| formula | symmetry | theory | remark | highest-frequency Γ mode without LO–TO splitting [1/cm] |
|---|---|---|---|---|
| BaLaAu4 | I-4m2 | GGA-PBEsol | without LO-TO splitting | 153 |
| NiAgAl2 | P4/mmm | GGA-PBEsol | without LO-TO splitting | 333 |
| Ni2AuCu | I-4m2 | EAM (force field) | without LO-TO splitting | 243 |
| Lu2BiO2 | I4/mmm | MACE-MPA-0 (machine-learned potential) | without LO-TO splitting | 513 |
| RbK2OsO4 | I-4m2 | MACE-MPA-0+D3(BJ) (machine-learned potential) | without LO-TO splitting | 766 |
| LaPd7As2 | I4/mmm | GGA-PBEsol | without LO-TO splitting | 217 |
| CoNiB | Fdd2 | PET-OMat-S (machine-learned potential) | without LO-TO splitting | 685 |
| Mg4Sc5Rh | P4/mmm | PET-OMAD-S (machine-learned potential) | without LO-TO splitting | 273 |